Computed values

crystal	symmetry	method	remark	ΔE$_{mix}$ vs. P4mm LaBiO$_{2}$I$_{2}$ and P4mm LaBiO$_{2}$Br$_{2}$ [meV/atom]
La2Bi2O4IBr3	I4mm	vdW-DF-C09	doubtful: it includes the strain energy of another functional's geometry	23.54